Calculated properties

Mn3FeN (Pm-3m, No. 221) was studied in r2SCAN, where its ρ_calc equals 6.50 g/cm^3, its atomization energy per atom equals 4.08 eV atom⁻¹ and its electronic DOS g(EF) equals 0.339 per eV per atom.

Within PBE, Mg5Be3B12 (P2/m, No. 10) is found to have a ρ_calc of 2.53 g/cm^3, an E_hull (compound itself excluded from the hull) of 47 meV per atom, an atomization energy per atom of 4.75 eV atom⁻¹ and an electronic DOS g(EF) of 0.13 per eV per atom.

Mo4Fe2C (Fd-3m, No. 227) was studied in r2SCAN, where its ρ_calc equals 9.24 g/cm^3, its E_hull (compound itself excluded from the hull) equals 83 meV per atom, its atomization energy per atom equals 5.61 eV atom⁻¹ and its electronic DOS g(EF) equals 0.66 per eV per atom.

SrAu2 (P6/mmm, No. 191) was studied in PBE, where its ρ_calc equals 10.18 g/cm^3, its E_hull (compound itself excluded from the hull) equals -96 meV per atom, its atomization energy per atom equals 3.31 eV atom⁻¹ and its electronic DOS g(EF) equals 0.31 per eV per atom.

Within r2SCAN+rVV10, HgAs2O6 (P-31m) is found to have a ρ_calc of 7.25 g/cm^3, an E_hull (compound itself excluded from the hull) of -71 meV per atom and an atomization energy per atom of 3.87 eV atom⁻¹.

CsCuHfS3 (Cmcm) was studied in r2SCAN+rVV10, where its ρ_calc equals 5.61 g/cm^3, its E_hull (compound itself excluded from the hull) equals -103 meV per atom and its atomization energy per atom equals 4.98 eV atom⁻¹.

Hg2FeWO6 (C2/m) was studied in r2SCAN+U, where its ρ_calc equals 5.58 g/cm^3.

Within r2SCAN, Nb3Ni7B2 (R-3m, No. 166) is found to have a ρ_calc of 8.61 g/cm^3, an E_hull (compound itself excluded from the hull) of 130 meV per atom, an atomization energy per atom of 5.64 eV atom⁻¹ and an electronic DOS g(EF) of 0.71 per eV per atom.

Pb3Br2ClF3 (Cmme) (no spin) was studied in r2SCAN, where its ρ_calc equals 7.38 g/cm^3 and its atomization energy per atom equals 3.59 eV atom⁻¹.

LiCuO2 (Fd-3m, No. 227) was studied in r2SCAN, where its ρ_calc equals 4.98 g/cm^3, its E_hull (compound itself excluded from the hull) equals -45 meV per atom and its atomization energy per atom equals 4.05 eV atom⁻¹.

Within r2SCAN, Ca2VO4 (Cmce, No. 64) is found to have a ρ_calc of 3.92 g/cm^3, an E_hull (compound itself excluded from the hull) of 10 meV per atom, an atomization energy per atom of 5.96 eV atom⁻¹ and an electronic DOS g(EF) of 0.25 per eV per atom.

Within r2SCAN, YbCuBi (P63mc) is found to have a ρ_calc of 10.67 g/cm^3, an E_hull (compound itself excluded from the hull) of 58 meV per atom, an atomization energy per atom of 3.29 eV atom⁻¹ and an electronic DOS g(EF) of 0.18 per eV per atom.

Within r2SCAN, LaNiSi2 (Cmcm, No. 63) is found to have a ρ_calc of 5.85 g/cm^3, an E_hull (compound itself excluded from the hull) of -25 meV per atom, an atomization energy per atom of 5.31 eV atom⁻¹ and an electronic DOS g(EF) of 0.41 per eV per atom.

MgFe2SiO6 (P-1) was studied in PBE, where its ρ_calc equals 4.01 g/cm^3, its E_hull (compound itself excluded from the hull) equals 42 meV per atom and its atomization energy per atom equals 5.46 eV atom⁻¹.

Within r2SCAN, CeFeNi4 (Cmmm, No. 65) is found to have a ρ_calc of 8.60 g/cm^3, an E_hull (compound itself excluded from the hull) of -2 meV per atom, an atomization energy per atom of 4.81 eV atom⁻¹ and an electronic DOS g(EF) of 0.76 per eV per atom.

TeClF5 (tellurium chloride pentafluoride) (Cmcm, No. 63) was studied in r2SCAN+D4, where its ρ_calc equals 3.31 g/cm^3.

Within r2SCAN, Mg2Al2O5 (Pna2_1, No. 33) is found to have a ρ_calc of 2.71 g/cm^3 and an atomization energy per atom of 5.85 eV atom⁻¹.

Sr2LaOsO6 (Pc, No. 7) was studied in r2SCAN, where its ρ_calc equals 6.80 g/cm^3 and its atomization energy per atom equals 5.92 eV atom⁻¹.

Within r2SCAN+rVV10, CsAgS (Cmcm, No. 63) is found to have a ρ_calc of 4.71 g/cm^3, an E_hull (compound itself excluded from the hull) of -18 meV per atom and an atomization energy per atom of 3.15 eV atom⁻¹.

Within r2SCAN+rVV10, SrThTe2 (R-3m, No. 166) is found to have a ρ_calc of 7.15 g/cm^3, an E_hull (compound itself excluded from the hull) of 132 meV per atom and an electronic DOS g(EF) of 0.62 per eV per atom.

Si4H9Cl5 (P1, No. 1) was studied in r2SCAN+D4, where its ρ_calc equals 1.50 g/cm^3 and its E_hull (compound itself excluded from the hull) equals 123 meV per atom.

Ta3Co2Si2Te2 (R3m) was studied in r2SCAN+rVV10, where its ρ_calc equals 9.24 g/cm^3, its E_hull (compound itself excluded from the hull) equals 187 meV per atom, its atomization energy per atom equals 5.93 eV atom⁻¹ and its electronic DOS g(EF) equals 0.45 per eV per atom.

Yb2ZrS4 (Cmmm, No. 65) was studied in r2SCAN, where its ρ_calc equals 5.72 g/cm^3 and its atomization energy per atom equals 5.30 eV atom⁻¹.

Within r2SCAN, Na2CaTi2O5 (C2/m) is found to have a ρ_calc of 3.86 g/cm^3, an E_hull (compound itself excluded from the hull) of 36 meV per atom and an atomization energy per atom of 5.55 eV atom⁻¹.

CuScSiSe4 (I-4, No. 82) was studied in r2SCAN+rVV10, where its ρ_calc equals 4.48 g/cm^3, its E_hull (compound itself excluded from the hull) equals 137 meV per atom and its atomization energy per atom equals 4.26 eV atom⁻¹.

Within r2SCAN, ThNi4P2 (P4_2/mnm, No. 136) is found to have a ρ_calc of 9.24 g/cm^3, an E_hull (compound itself excluded from the hull) of 45 meV per atom, an atomization energy per atom of 5.26 eV atom⁻¹ and an electronic DOS g(EF) of 0.78 per eV per atom.

Within r2SCAN+U, Mn2O(SO4) (I41/amd) is found to have a ρ_calc of 3.73 g/cm^3.

BaYMn2O5 (P4/mmm) was studied in r2SCAN, where its ρ_calc equals 5.98 g/cm^3, its E_hull (compound itself excluded from the hull) equals -27 meV per atom, its atomization energy per atom equals 5.80 eV atom⁻¹ and its electronic DOS g(EF) equals 0.08 per eV per atom.

Ag2SnSiSe4 (I222, No. 23) was studied in r2SCAN+rVV10, where its ρ_calc equals 5.84 g/cm^3, its E_hull (compound itself excluded from the hull) equals 55 meV per atom and its atomization energy per atom equals 3.49 eV atom⁻¹.

BaSr2As2 (Pnma, No. 62) was studied in r2SCAN, where its ρ_calc equals 3.96 g/cm^3, its E_hull (compound itself excluded from the hull) equals 73 meV per atom and its atomization energy per atom equals 3.55 eV atom⁻¹.

Within r2SCAN+U, Na2FeO4 (sodium ferrate) (Fd-3m, No. 227) is found to have a ρ_calc of 3.22 g/cm^3 and an E_hull (compound itself excluded from the hull) of 180 meV per atom.

NaH2P3O6F6 (P1, No. 1) was studied in r2SCAN+rVV10, where its ρ_calc equals 2.31 g/cm^3 and its atomization energy per atom equals 4.54 eV atom⁻¹.